{"formula": "wurtzite AlN with Lu on 33.3% of the cation sites", "case": "stress-free, one quasi-random Al32Lu16N48 cell", "xc": "r²SCAN+rVV10", "remark": "this method missed its lab check", "in-plane optical dielectric constant (perpendicular to c)": 5.02, "electronic contribution-only relative permittivity ε_∞,33, 3 ∥ c": 5.19}
{"formula": "a single W adatom on Ru(0001) under 3% of biaxial compression", "xc": "r²SCAN+rVV10", "adatom–Ru bond length (shortest) at the lowest-barrier diffusion transition state [angstrom]": 2.26, "transition-state height above the clean surface's topmost atom, for the lowest-barrier hop [angstrom]": 1.82, "net Bader charge at the saddle point of the lowest-energy hopping path [e]": 0.49, "unsigned Hirshfeld spin moment of the adatom in the transition state for the easiest hop [Bohr magnetons]": 0.00}